Calculated properties

Task: estimate the ωB97X-D3(BJ) result for gaseous MoCl4(OiPr)⁺ (singlet, cation of: tetrachloro(isopropoxo)molybdenum) (remark: the ion is at best metastable).
Answer: largest Cl-Mo-O angle 169 degrees

Task: estimate the ωB97X-D3(BJ) result for gaseous MoCl4(OEt)⁻ (triplet, anion of: tetrachloro(ethoxo)molybdenum).
Answer: largest Cl-Mo-O angle 118 degrees